Simulation summary

- Nb2MnCoSi2 [P-62m]: DFT (r2SCAN) density 7.05 g/cm³, cohesive energy 5.62 eV/atom, states at Fermi level 0.434 per eV per atom
- MnCoGa4 [P4/mmm]: DFT (r2SCAN) density 7.47 g/cm³, energy above competing phases 47 meV/atom, cohesive energy 3.38 eV/atom, states at Fermi level 0.40 per eV per atom
- TlBaF5 [Pbcm]: r²SCAN+rVV10 density 6.61 g/cm³, energy above competing phases 75 meV/atom, cohesive energy 4.27 eV/atom
- CuFeRh2O5 [P-6m2]: r²SCAN+U density 6.63 g/cm³
- Mn6MoO12 [R-3]: DFT (r2SCAN) density 5.27 g/cm³, energy above competing phases 77 meV/atom, cohesive energy 5.13 eV/atom
- Ca5GeP2 [C2/c]: DFT (r2SCAN) density 2.62 g/cm³, energy above competing phases 8 meV/atom, cohesive energy 3.73 eV/atom
- Zr3N4 [C2/m]: DFT (r2SCAN) density 5.75 g/cm³, cohesive energy 6.97 eV/atom; vs experiment: Zr3N4 (phase not stated): density 5.9 g/cm³
- PbCl2 [Fm-3m]: DFT (r2SCAN) density 5.37 g/cm³, energy above competing phases 19 meV/atom, cohesive energy 3.18 eV/atom; vs experiment: PbCl2 (Pnma): cohesive energy 797.8 kJ/mol (298.15 K, atomisation enthalpy at 298 K); PbCl2 (cotunnite, Pnma): density 5.91 g/cm³
- NiHfSe4 [P-3m1]: r²SCAN+rVV10 density 7.12 g/cm³, energy above competing phases 25 meV/atom, cohesive energy 4.65 eV/atom, states at Fermi level 0.23 per eV per atom
- Nd2Tb4O8(O2) [C2/m]: DFT (r2SCAN) density 7.97 g/cm³
- Zr5O3 [P-3c1]: DFT (r2SCAN) density 7.01 g/cm³, energy above competing phases 39 meV/atom, cohesive energy 6.80 eV/atom, states at Fermi level 0.18 per eV per atom
- spinel CuRh2Se4: DFT (r2SCAN) density 7.11 g/cm³, energy above competing phases -40 meV/atom, cohesive energy 4.04 eV/atom, states at Fermi level 0.75 per eV per atom